In2Ag2S3Te (C2), As dopant on a Te site (As_Te), dopant: As, 12.5%
functional: HISS
net spin moment of the cell: 1 μB
largest spin moment on one atom: 0.410 μB